{"compound": "BaRhSO6", "space_group": "P312", "system": "+2.25% shear strain between [0001] and [11-20]", "method": "HSEsol", "remark": "doubtful: the cells may differ in a second way, such as a distortion that only some of them made, so their differences needn't come from the stated change", "calculated band gap [eV]": 1.45}
{"compound": "Ag2CoSiTe4", "space_group": "I-42m", "system": "+1.6% biaxial strain in the (001) plane", "method": "hybrid DFT (HSE06)", "calculated band gap [eV]": 0.80}